Calculated properties

Within DFT-LDA, a (010) surface slab of PtSi2Ti (ca. 13 Å thick, in the ordered crystal's own setting) is found to have a DOS within ~0.2 eV of EF of 0.523 states/eV per atom.
Within DFT (PBEsol), the (001) surface of CdO (space group Fm-3m) (11.9 Å film) (remark: doubtful) is found to have a DOS within ~0.2 eV of EF of 0.066 states/eV per atom.
The (010) surface of Hf2CN (space group C2/m) (4.9 Å film) was studied in rev-vdW-DF2 (remark: doubtful), where its DOS within ~0.2 eV of EF equals 0.491 states/eV per atom.
Within DFT-LDA, the (110) facet of BV (space group Fm-3m) (10.6 Å thick layer) is found to have a DOS within ~0.2 eV of EF of 0.710 states/eV per atom.
The (001) surface of rock-salt HfN (space group Fm-3m) (9.0 Å film) was studied in r2SCAN meta-GGA, where its DOS within ~0.2 eV of EF equals 0.426 states/eV per atom.
Within DFT (PBE), a (001) surface slab of Cu (about 7 Å thick, with antimony in place of the outermost copper) is found to have a DOS within ~0.2 eV of EF of 0.371 states/eV per atom.
The (11-20) facet of BaSi2 (space group P6/mmm) (16.4 Å thick layer) was studied in r²SCAN+SOC (remark: doubtful), where its DOS within ~0.2 eV of EF equals 0.390 states/eV per atom.
N5Ti4Zr (space group Immm) was studied in optB88-vdW, where its DOS within ~0.2 eV of EF equals 0.410 states/eV per atom.